Crystal, Space group, Case, Method, Remark, (0001) out-of-plane strain [%]
delafossite silver indium oxide, -, +0.5% (0001) biaxial strain, PBEsol, -, -0.282
rhombohedral germanium(II) telluride, -, +0.75% (0001) biaxial strain, r²SCAN, -, -0.774
GaAlN2, "R3m, rhombohedral", +1.6% (0001) biaxial strain, PBEsol, -, -0.648
wurtzite ZnS, P63mc, +3% biaxial strain in the (0001) plane, PBEsol, -, -1.806
NaNCO, R3m, -1.2% biaxial strain in the (0001) plane, r²SCAN, -, 0.554
1T-stannic sulfide, -, +1.6% (0001) biaxial strain, PBE+D3(BJ), doubtful, -1.328
GaAl2P2As, P3m1, +1% biaxial strain in the (0001) plane, PBEsol, -, -0.511
InAlPAs, P3m1, +0.75% biaxial strain in the (0001) plane, PBEsol, -, -0.383
hexagonal indium mononitride, -, -3% (0001) biaxial strain, PBEsol, -, 2.332
Ca2N, R-3m, -1.5% biaxial strain in the (0001) plane, PBEsol, -, 0.304
SiSn, P63mc, +2.25% biaxial strain in the (0001) plane, r²SCAN, -, -0.689
hexagonal close-packed yttrium, -, +1% (0001) biaxial strain, PBEsol, -, -0.579